* Au grown on −2%-strained Pd(100) at 310 K and a deposition rate of 0.2 ML/s: PBE barriers and bonds in kinetic Monte Carlo base-10 logarithm of the areal density of islands in cm⁻² 12.74, fraction of the seed layer still exposed at 1 ML 4.79 %
* homoepitaxial Rh(100) film grown at 750 K and 30 ML/s: PBE barriers and bonds in kinetic Monte Carlo base-10 logarithm of the areal density of islands in cm⁻² 12.65, fraction of the seed layer still exposed at 1 ML 7.57 %
* Cu/Cu(100) at +2% strain, 355 K and 0.1 ML/s: PBE barriers and bonds in kinetic Monte Carlo base-10 logarithm of the areal density of islands in cm⁻² 12.69, fraction of the seed layer still exposed at 1 ML 5.16 %
* homoepitaxial Al(100) film grown at 320 K and 2 ML/s: PBE barriers and bonds in kinetic Monte Carlo base-10 logarithm of the areal density of islands in cm⁻² 12.58, fraction of the seed layer still exposed at 1 ML 2.84 %
* Ag overlayer formed on Pd(100) at T = 250 K and F = 0.2 ML s⁻¹: PBE barriers and bonds in kinetic Monte Carlo base-10 logarithm of the areal density of islands in cm⁻² 13.06, fraction of the seed layer still exposed at 1 ML 15.6 %
* Ag/Ag(100) at +2% strain, 240 K and 0.05 ML/s: PBE barriers and bonds in kinetic Monte Carlo base-10 logarithm of the areal density of islands in cm⁻² 13.04, fraction of the seed layer still exposed at 1 ML 6.56 %
* Pd overlayer formed on Rh(100) at T = 650 K and F = 30 ML s⁻¹: PBE barriers and bonds in kinetic Monte Carlo base-10 logarithm of the areal density of islands in cm⁻² 12.29, fraction of the seed layer still exposed at 1 ML 2.50 %